Simulation summary

- CuInSn2 (space group P4/mmm, no. 123): PET-OMat-S (machine-learned potential) Voigt–Reuss–Hill shear modulus 6.99 GPa, E_Hill 20.06 GPa, elastic modulus C11 61.63 GPa, elastic modulus C12 51.15 GPa, elastic modulus C13 39.14 GPa, elastic modulus C33 76.71 GPa
- AuKSe2Zn (space group Cmme, no. 67): optB88-vdW V/N 27 Å³/atom